1. ordered WTe₀.₇₅S₁.₂₅, sheet, isotropic in-plane strain of -0.75%: WC density of states within about 0.2 eV of the Fermi energy 0.252 states/eV per atom
2. CuAu-type In₀.₅Ga₀.₅P, biaxially strained by -1% in the (001) plane: PBE (remark: doubtful) static dielectric constant ε_0 14.3
3. ordered SbTe₀.₅Se₀.₅ (space group P3m1), +2% biaxial (0001) strain at constant perpendicular cell length: HSEsol (remark: doubtful: the step to a band edge, which was taken from another method's bands, may not hold here) calculated smallest valence-to-conduction band gap at the same k-point 0.236 eV
4. Cu₂InAlTe₄ (space group I4̄), under uniaxial strain of -1.2% in the [110] direction: PBEsol a 6.049 Å, lattice parameter c 12.24 Å, density ρ 5.779 g/cm3, mean nearest-neighbour (NN) spacing 2.588 Å, minimum first-shell distance around Te 2.543 Å, maximum distance from Te to its first-shell neighbors 2.795 Å
5. barium indium niobate (Ba₂InNbO₆) (space group P4/mmm), biaxially strained by +1% in the (001) plane: revPBE V/N 15.6 Å^3/atom
6. Bi₅GaSe₄Te₅ (space group P3m1): r2SCAN+D3(BJ) V/N 30.9 Å^3/atom
7. SrBiSe₂F, sheet: PBEsol ΔE_f -1.73 eV atom⁻¹
8. B1 scandium monosulfide, biaxially strained by +2% in the (001) plane: r2SCAN (remark: without LO-TO splitting) highest Γ-point phonon frequency 330 cm^-1